DFT results

Task: estimate the optB88-vdW//rev-vdW-DF2 result for detachment of C₆H₆ from surface-bound Mo(C₆H₆), with both C₆H₆ and Mo staying adsorbed, on Mo(110) (remark: the same calculation in rev-vdW-DF2 missed its lab check).
Answer: activation barrier from the adsorbed reactant 0.31 eV

Q: What does scalar-relativistic r²SCAN give for an isolated neutral Li–Te atom pair (lowest state found, impact parameter b = 0, vs. Ecm) (remark: not checked against measurements)?
A: The distance of closest approach (at 1 eV) is 1.712 Å, the distance of closest approach (at 3 eV) is 1.579 Å, the distance of closest approach (at 10 eV) is 1.331 Å, the distance of closest approach (at 30 eV) is 1.045 Å, the distance of closest approach (at 100 eV) is 0.766 Å and the distance of closest approach (at 300 eV) is 0.542 Å.

Task: estimate the r²SCAN+rVV10//rev-vdW-DF2 result for the reaction AlH2(iPr-amd)* → AlH2* + iPr-amd* on Al/Ni-terminated NiAl(110) (iPr-amd: N,N'-diisopropylacetamidinate) (remark: this method puts whole depositions too far uphill).
Answer: reaction energy (each species adsorbed separately) 0.98 eV

Q: What does r²SCAN ΔSCF on r²SCAN+rVV10 geometries give for a C atom (in C7H12NOZr; bonded to H, 2 C and Zr; one of 5 alike) of the adsorbed product of the step O-Zr(C5H5)(NMe2)2* + H2O → O-Zr(C5H5)(NMe2)(OH)* + HNMe2 (earlier: ZrCp(NMe2)3 binds at O-H and loses NMe2 as HNMe2) on hydroxylated monoclinic ZrO2(-111), with 4.5 bridging OH per nm² (coverage 0.75 per nm²) (remark: its lab check passed, but had no case like this; the product may have lower forms)?
A: The core-level C 1s binding energy (from the vacuum level of the adsorbate-free surface, calibrated to one measured line) is 289.45 eV.

Task: estimate the RPBE//r²SCAN+rVV10 result for the reaction SiH2Cl2(g) → SiH2Cl* + Cl* (dissociative adsorption) at the two atoms of one dimer (bare Si and bare Si) on H-terminated Si₀.₅Ge₀.₅(001)-(2×1) apart from the reaction site, pseudomorphically strained to Si (−2.0%) (2.36 nm² supercell) (remark: not checked against measurements; one random arrangement of the alloy).
Answer: adsorption energy before reaction (negative if bound) 0.15 eV and reaction energy (from the separated reactants to the product) -1.57 eV

Task: estimate the scalar-relativistic r²SCAN result for an isolated neutral In–Cs atom pair (lowest electronic state found, unrestricted calculation).
Answer: net number of unpaired spins (1.6 Å apart) 2, net number of unpaired spins (1.8 Å apart) 2, net number of unpaired spins (2 Å apart) 2, net number of unpaired spins (2.2 Å apart) 2, net number of unpaired spins (2.4 Å apart) 2 and net number of unpaired spins (2.6 Å apart) 2

Q: What does optB88-vdW//rev-vdW-DF2 give for the reaction Co(CH2CHCH2)(CO)3(g) + 2 SiH3CH3(g) → CoSi2(s) + 3/2 C2H4(g) + C2H2(g) + 3 CO(g) + 9/2 H2(g) (remark: this method missed its lab check, putting depositions too far uphill)?
A: The electronic reaction energy is 5.11 eV, the reaction free energy with each gas at 1 bar (200 °C) is 0.23 eV, the reaction free energy with each gas at 1 bar (300 °C) is -0.65 eV and the reaction free energy with each gas at 1 bar (400 °C) is -1.53 eV.

Q: What does r²SCAN+rVV10 give for a w-Al₀.₆₇Sc₀.₃₃N(0001) capacitor (Rh(110) electrodes, shorted, V = 0) (8 cation monolayers, alloy ordered with zigzag chains of the minor cation, misfit taken up by straining the fcc Rh, atomically abrupt interfaces, no domain walls, numbering starts at the interface with negative polarization charge) (remark: not checked against measurements; the electrode is strained by up to 5.0%)?
A: The density of states at the Fermi level in cation plane 1 is 0.039 per eV per cation, the density of states at the Fermi level in cation plane 2 is 0.0054 per eV per cation, the density of states at the Fermi level in cation plane 3 is 0.00051 per eV per cation, the density of states at the Fermi level in cation plane 4 is 0.00013 per eV per cation, the density of states at the Fermi level in cation plane 5 is 0.00016 per eV per cation and the density of states at the Fermi level in cation plane 6 is 0.0010 per eV per cation.

Q: What does r²SCAN+rVV10 give for the band of the Ti-F stretch of F bonded to Ti (6 modes per cell) on fluorinated anatase TiO2(001), with 4.7 terminal F per nm² (1.3 nm² surface cell) (remark: the real surface's full reconstruction is left out)?
A: The mean length of the stretching bonds is 1.741 Å and the Cartesian force constant between the bond's two atoms (along the bond) is 27.8 eV/Å².

Task: estimate the r2SCAN result for an In atom (bonded to 5 O; 3.96 Å from the defect) at an O vacancy (charge +2; the missing O was bonded to 2 In and 1 Ga; nearest metals In at 2.2 Å, Ga at 2.3 Å, In at 2.6 Å, In at 3.0 Å and Ga at 3.4 Å) in In-Ga-Zn oxide (amorphous, 3:2:1 metal atomic ratio) (remark: not checked against measurements; a learned potential made the glass; without the cell's charged background, about 0.2 eV higher per unit of positive charge; with the core hole its sign may differ).
Answer: initial-state In 1s binding-energy shift (relative to its element's mean in the defect-free film) 0.08 eV and initial-state In 1s binding-energy shift (relative to the same atom without the defect) -0.14 eV

Q: What does HSE06 give for V_O near the m-ZrO₂(001)/a-SiO₂ interface (distance to interface 1 = 0.6 Å, in a-SiO₂, nearest neighbors 1 × Si, 1 × Zr) (remark: one site in one model; this method missed its lab check)?
A: The transition level above valence band of amorphous SiO2 (0/-1) is 5.53 eV and the transition level below conduction band of amorphous SiO2 (0/-1) is 1.94 eV.

Q: What does r²SCAN + Landauer transport give for the C-doped (101̄1)[12̄10] symmetric tilt grain boundary in hcp Ru (interstitial occupancy, solute areal density of 7.6×10¹⁴ cm⁻²) (remark: this method missed its lab check on pure metals' clean boundaries; the solute changed the boundary's structure; may not be converged)?
A: The specific resistance added to the clean boundary's is 0.388 fΩ m², the specific resistance is 0.672 fΩ m², the mean electron reflection probability is 52.2 % and the Landauer conductance per area is 0.7761 ×10¹⁵ S/m².

Q: What does PBEsol ΔSCF on r²SCAN+rVV10 geometries give for an O atom (in ClMoO2; bonded to Mo, and to Ga of the surface; accepting an H bond from O) of the adsorbed product of the step O-H* + MoO2Cl2 → O-MoO2Cl* + HCl on hydroxylated β-Ga₂O₃(010) at a terminal OH coverage of 5.8 nm⁻² and a bridging OH coverage of 5.8 nm⁻² (adsorbed at an areal density of 0.73/nm²) (remark: not checked against measurements; the product may have lower forms)?
A: The core-level O 1s binding-energy shift (relative to O bonded to Mo in gaseous MoO2Cl2) is -2.25 eV.

Task: estimate the r²SCAN on r²SCAN+rVV10 geometries result for a surface O atom (bonded to 2 Al, and to Si of the adsorbate; 0.2 Å above the adsorbate-free surface's top heavy atom) beside intact adsorbed SiH2I2 on clean (0001)-oriented α-Al₂O₃ surface (adsorbed at an areal density of 0.73/nm²) (remark: at best metastable, as a reacted form is lower).
Answer: Bader charge of O (ground state) -1.66 e and Bader charge of O (with the core hole, counting its charge) -0.98 e

Task: estimate the optB88-vdW//rev-vdW-DF2 result for SiI₂N(C(CH₃)(NCH₃))(CH₃)* on NiSi(111) (Ni/Si termination) (remark: the same calculation in rev-vdW-DF2 missed its lab check; some starts fell apart, so it may be short-lived).
Answer: formation energy (against CH4(g), NH3(g), SiH4(g), HI(g) and H2(g)) -0.23 eV

Task: estimate the detailed balance with unit sticking on RPBE//rev-vdW-DF2 result for CH3CH(CH3)NCCH2 adsorbed on Si-terminated NiSi2(111) (remark: the same calculation in rev-vdW-DF2 missed its lab check on binding energies).
Answer: log10 of the desorption rate constant in s⁻¹ (200 °C) 10.2, log10 of the desorption rate constant in s⁻¹ (300 °C) 11.8 and log10 of the desorption rate constant in s⁻¹ (400 °C) 12.9